DFT-r2SCAN predicts that ordered LaPd$_2$As$_{1.5}$Sb$_{0.5}$ in P-4m2 has a mass per unit volume of 8.493 g cm⁻³, an average nearest-neighbor distance of 2.687 angstrom, a length of lattice vector a of 4.460 angstrom, a cell parameter along the c axis of 10.32 angstrom and a mean La-site bond distance (CN = 18) of 3.458 angstrom.